Simulation summary

formula; space group; system; method; result
Ca2B2O5 (dicalcium diborate); No. 14; (10-4) face, outermost layer O, subsurface 2 O; r²SCAN; "offset of occupied surface levels above the VB edge 0.32 eV; E_CBM − ESS (lowest unoccupied surface state) 0.22 eV; half the trace of the surface stress tensor (tensile positive) 0.4 N/m"
FePS; P21/c; (010) surface, ending in PS over 2 Fe; r²SCAN; surface formation energy 1.45 J m⁻²